DFT results

HfNbCSn in P-3m1, (11-20) facet, 6.5 Å slab by HSE06 (remark: doubtful: it includes the strain energy of another functional's geometry) => surface energy per unit area 2.23 J m⁻²